First-principles data

With rev-vdW-DF2, we obtain for an isolated sheet of romarchite (OSn) (4 layers thick) a cleaving energy of 0.42 J m-2.

Calculations on an isolated sheet of 1T-Se₂Sn (space group P3̄m1) (2 layers thick) with DFT-LDA yield a cleaving energy of 0.21 J m-2.

With optB86b-vdW, we obtain for an isolated sheet of 2H-Te₂W (thickness 1 layer) a cleaving energy of 0.41 J m-2.

With MACE-MPA-0+D3(BJ) (machine-learned potential), we obtain for an isolated sheet of Bi₂SSb₂SeTe₄ (space group Cm) (thickness 1 layer) a cleaving energy of 0.44 J m-2.

Calculations on an isolated sheet of SSeW (space group R3m) (thickness 1 layer) with PBE+D3(BJ) yield a cleaving energy of 0.58 J m-2.

With optB88-vdW, we obtain for an isolated sheet of ClINi (space group R3m) (3 layers thick) a cleaving energy of 0.42 J m-2.

With r2SCAN+D3(BJ), we obtain for an isolated sheet of S₄SnTa (space group P2/m) (2 layers thick) a cleaving energy of 0.36 J m-2.

With PBE+D3(BJ), we obtain for a sheet of Ge2AsP (space group Cm) (2 layers) a cleaving energy of 0.52 J m-2.

Calculations on an isolated sheet of MnS₂ (space group P1̄) (2 layers thick) with PET-OMat-S+D3(BJ) (machine-learned potential) yield a cleaving energy of 0.50 J m-2.

With MACE-MPA-0+D3(BJ) (machine-learned potential), we obtain for an isolated sheet of BiSbSeTe₂ (space group R3m) (2 layers thick) a cleaving energy of 0.46 J m-2.

Calculations on an isolated sheet of NbS₂Se₂W (space group Cm) (thickness 1 layer) with PBE+D3(BJ) yield a cleaving energy of 0.64 J m-2.

Calculations on a sheet of NaSbSeTe (space group Pmn21) (2 layers) with SevenNet-0+D3(BJ) (machine-learned potential) (remark: doubtful) yield a cleaving energy of 0.60 J m-2.